## intermetallic Ti<sub>3</sub>FeCo<sub>2</sub> (space group P4/mmm)
r2SCAN results
worst-axis resistivity scaling figure of merit ρ<sub>0</sub> × λ: 13.1 ×10⁻¹⁶ Ω m²
spin polarization of the current: 60 %

## beta-PtI2 (space group P21/c)
r2SCAN+rVV10 results
shear modulus: 11.2 GPa
Young's modulus E: 27.9 GPa
Poisson's ratio (μ): 0.25
calculated density: 7.68 g/cm^3
K: 18.2 GPa
elastic anisotropy index Aᵁ: 2.0
lab value: density 7.65 g/cm³

## NaEuCu2F8 (space group I422)
r2SCAN results
m* of holes parallel to the (001) plane: 19 m_0

## lithium iron gallium fluoride LiFeGaF<sub>6</sub> (space group P4<sub>2</sub>nm)
r2SCAN+U shifted to the HSE06 gap results
direct absorption edge (α = 1 μm⁻¹): 6.55 eV
computed absorption onset energy minus bandgap: 2.67 eV
direct absorption edge (α = 10 μm⁻¹): 8.11 eV
direct-transition absorption coefficient α(589 nm): 0.00 per μm
maximum theoretical PV efficiency for a 0.5-micrometer-thick absorber (direct absorption only): 0.0 %

## francium copper americium sulfide FrCuAmS<sub>3</sub> (space group Cmcm)
r2SCAN+rVV10 results
sulfur 3p band centre (filled states only, Fermi level at zero): -2.69 eV

## intermetallic Pd<sub>4</sub>Zn<sub>3</sub>Al<sub>2</sub> (space group C2/m)
r2SCAN results
hyperbolic bandwidth: 0.00 eV
average interband dielectric loss factor ε″ over the 800–2500 nm band: 27

## Nb3AsSe3 (space group P63/m)
r2SCAN results
shear modulus: 49.2 GPa
Young's modulus E: 124 GPa
Poisson's ratio (μ): 0.26
calculated density: 6.44 g/cm^3
K: 83.4 GPa
elastic anisotropy index Aᵁ: 0.43

## cesium rubidium palladium fluoride CsRbPdF<sub>4</sub> (space group Pmmm)
r2SCAN results
computed direct gap E<sub>g</sub>^dir: 2.20 eV

## YMnSi2 (space group Pnma)
r2SCAN results
number of electrons in occupied 4d states per Y atom: 2.3
yttrium 4d band centre (filled states only, Fermi level at zero): -2.75 eV
number of electrons in occupied 3d states per Mn atom: 5.8
manganese 3d band centre (filled states only, Fermi level at zero): -2.48 eV
number of electrons in occupied 3p states per Si atom: 3.0
silicon 3p band centre (filled states only, Fermi level at zero): -3.69 eV

## Mg6ZnSn (space group P4/mmm)
r2SCAN results
density of states at the Fermi level: 0.37 per eV per atom

## intermetallic YSc<sub>3</sub>Rh<sub>2</sub> (space group Pmc2<sub>1</sub>)
r2SCAN results
average interband dielectric loss factor ε″ over the 800–2500 nm band: 33

## calcium zinc cobalt fluoride CaZnCoF<sub>6</sub> (space group P-31c)
r2SCAN+U results
saturation magnetization: 0.30 T

## cesium bismuth mercury sulfide CsBiHg<sub>2</sub>S<sub>4</sub> (space group I222)
r2SCAN+rVV10 results
m*<sub>h</sub>,a: 2.4 m_0
hole mass parallel to the c-axis: 3.7 m_0
hole effective mass along [010]: 4.8 m_0

## scandium magnesium gold silicide ScMgAu<sub>2</sub>Si<sub>2</sub> (space group P-6m2)
r2SCAN results
average interband dielectric loss factor ε″ over the 800–2500 nm band: 15

## Li6Co2O7 (space group P-1)
r2SCAN+U results
volume: 8.4 Å³ per atom

## sodium palladium hydride NaPdH<sub>3</sub> (space group Pm-3m)
r2SCAN results
average net Bader charge per Na atom: 0.85 e
average net Bader charge per Pd atom: -0.03 e
average net Bader charge per H atom: -0.27 e

## SbOF3 (space group P-1)
r2SCAN+rVV10 results
stiffness coefficient c<sub>11</sub>: 24.8 GPa
stiffness coefficient c<sub>12</sub>: 15.8 GPa
stiffness coefficient c<sub>13</sub>: 17.6 GPa
stiffness coefficient c<sub>22</sub>: 74.1 GPa
stiffness coefficient c<sub>23</sub>: 32.8 GPa
stiffness coefficient c<sub>33</sub>: 69.4 GPa

## Y3PtAl5 (space group P-62m)
r2SCAN results
interband contribution to ε<sub>2</sub> at 0.5 eV: 31
interband contribution to ε<sub>2</sub> at 0.75 eV: 30
interband contribution to ε<sub>2</sub> at 1 eV: 25
interband contribution to ε<sub>2</sub> at 1.25 eV: 20
interband contribution to ε<sub>2</sub> at 1.5 eV: 22
interband contribution to ε<sub>2</sub> at 2 eV: 23

## titanium palladium selenide Ti<sub>6</sub>PdSe<sub>2</sub> (space group P-62m)
r2SCAN results
ΔE<sub>f</sub>: -0.69 eV atom⁻¹

## intermetallic Ca<sub>4</sub>Al<sub>2</sub>Sn<sub>5</sub> (space group P2/m)
r2SCAN results
reflectance trough wavelength: 480 nm
reflectance at the dip: 48 %

## C<sub>3</sub>H<sub>18</sub>N<sub>3</sub>Na<sub>3</sub>O<sub>9</sub>S<sub>3</sub> (space group R-3)
r2SCAN+rVV10 results
stiffness coefficient c<sub>11</sub>: 43.0 GPa
stiffness coefficient c<sub>12</sub>: 17.4 GPa
stiffness coefficient c<sub>13</sub>: 15.4 GPa
stiffness coefficient c<sub>33</sub>: 40.6 GPa
stiffness coefficient c<sub>44</sub>: 3.3 GPa
stiffness coefficient c<sub>14</sub>: -0.5 GPa

## O6PdPtSr2 (space group No. 148)
r2SCAN results
bulk-to-shear modulus ratio: 2.83
P-wave velocity V<sub>P</sub>: 5.60 km/s
sound velocity v<sub>T</sub> (shear mode): 2.75 km/s
Debye velocity: 3.08 km/s
Debye temp.: 396 K
theoretical minimum κ<sub>L</sub>: 1.2 W/(m·K)

## indium selenide In<sub>2</sub>Se<sub>5</sub> (space group I4/m)
r2SCAN+rVV10 results
number of electrons in occupied 5s states per In atom: 1.0
occupied In 5s band center relative to the valence band maximum: -5.66 eV
number of electrons in occupied 5p states per In atom: 1.6
number of electrons in occupied 4p states per Se atom: 4.3
occupied Se 4p band center relative to the valence band maximum: -2.34 eV

## cobalt germanide Co<sub>3</sub>Ge<sub>2</sub> (space group P-6m2)
r2SCAN results
volume: 12.8 Å³ per atom

## Mg3RuPd2Ga3 (space group P-62m)
r2SCAN results
principal component of the electric field gradient at the magnesium site: 0.44 ×10²¹ V/m²
EFG asymmetry (Mg): 0.93
Mg NQCC (absolute value): 2.11 MHz
highest ν<sub>NQR</sub>(Mg): 0.564 MHz
principal component of the electric field gradient at the ruthenium site: 0.51 ×10²¹ V/m²
EFG asymmetry (Ru): 0.00

## intermetallic Ta<sub>6</sub>FeGa<sub>2</sub> (space group P-62m)
r2SCAN results
worst-axis resistivity scaling figure of merit ρ<sub>0</sub> × λ: 54.9 ×10⁻¹⁶ Ω m²
spin polarization of the current: 11 %

## intermetallic TiNiZn (space group Cmcm)
r2SCAN results
principal component of the electric field gradient at the titanium site: -0.98 ×10²¹ V/m²
EFG asymmetry (Ti): 0.38
Ti NQCC (absolute value): 5.82 MHz
highest ν<sub>NQR</sub>(Ti): 1.23 MHz
principal component of the electric field gradient at the nickel site: -2.52 ×10²¹ V/m²
EFG asymmetry (Ni): 0.04

## S7Sr3U (space group No. 44)
r2SCAN+rVV10 results
VBM offset between the two spin channels: 1.09 eV
energy of the other spin channel's band edge above the conduction band minimum: 0.06 eV

## Sr-åkermanite (strontium magnesium disilicate) (space group P-42<sub>1</sub>m)
r2SCAN results
effective mass of conduction electrons within the a–b plane: 0.45 m_0
effective mass of electrons along the crystallographic c axis: 0.49 m_0

## intermetallic La<sub>2</sub>PdAg (space group P2<sub>1</sub>/m)
r2SCAN results
principal component of the electric field gradient at the palladium site: 5.53 ×10²¹ V/m²
EFG asymmetry (Pd): 0.37
Pd NQCC (absolute value): 88.3 MHz
highest ν<sub>NQR</sub>(Pd): 25.8 MHz
principal component of the electric field gradient at the silver site: 6.75 ×10²¹ V/m²
EFG asymmetry (Ag): 0.33

## intermetallic AgZn<sub>8</sub>Ga<sub>2</sub> (space group C2/m)
r2SCAN results
ε′(633 nm): -30
ε″(633 nm): 40

## Ta2Al3 (space group C2/m)
r2SCAN results
worst-axis resistivity scaling figure of merit ρ<sub>0</sub> × λ: 24.6 ×10⁻¹⁶ Ω m²